| formula | symmetry | method | remark | magnetization M [μB per atom] |
|---|---|---|---|---|
| HoThAl6 | P-6m2, #187 | DFT (r2SCAN) | 4f moments left out | 0.00 |
| tantalum pentoxide | I41/amd, #141 | DFT-PBEsol | - | 0.00 |
| ScGaAl2O6 | R-3 | DFT (r2SCAN) | - | 0.00 |
| La2ThBi3 | Immm, #71 | r2SCAN+rVV10 | - | 0.00 |
| triclinic magnesium pyrovanadate | - | DFT (r2SCAN) | - | 0.00 |
| α-GaPO4 | P3121 | DFT (r2SCAN) | - | 0.00 |
| K4TeI2 | P-3m1, #164 | r2SCAN+rVV10 | - | 0.00 |
| PrCo2Ga6 | P4/mmm, #123 | DFT (r2SCAN) | 4f moments left out | 0.18 |
| LaY | P4/nmm | DFT-PBE | - | 0.00 |
| lithium monoarsenide | P21/c, #14 | DFT (r2SCAN) | - | 0.00 |
| zinc-blende BePo | F-43m | r2SCAN+rVV10 | - | 0.00 |
| europium hydride chloride | P4/nmm, #129 | DFT (r2SCAN) | - | 2.33 |
| potassium silanide | R3m, #160 | DFT (r2SCAN) | - | 0.00 |
| Th7Co3 | P63mc, #186 | r2SCAN+rVV10 | - | 0.00 |
| LaAl2Ge2 | P-3m1, #164 | DFT (r2SCAN) | - | 0.00 |
| CsSbO3 | R-3 | HSE06+D3 | - | 0.00 |
| ThIrGe2 | Cmcm, #63 | DFT (r2SCAN) | - | 0.00 |
| PbBiVO5 | C2/m, #12 | DFT (r2SCAN) | - | 0.00 |
| Rh8Cu3Sn6 | R-3, #148 | DFT-PBEsol | - | 0.00 |
| Tl3AsS4 | I-43m, #217 | r2SCAN+rVV10 | - | 0.00 |
| GdPtP | P-6m2, #187 | DFT (r2SCAN) | - | 2.41 |
| SrThSc2Si2 | P4/nmm, #129 | DFT-PBEsol | - | 0.00 |
| BaNbAsO5 | Pnma, #62 | DFT (r2SCAN) | - | 0.00 |
| beta-Li3N | P63/mmc | DFT-PBEsol | - | 0.00 |